1. ordered Hf0.5Zr0.5F4 [C222]: PET-MAD-S 1.6+D3(BJ) (machine-learned potential) ΔHf -4.01 eV atom⁻¹
2. SnSb2O6 [R3], R3 order with 45% unlike pairs: PBEsol ΔHf -1.28 eV atom⁻¹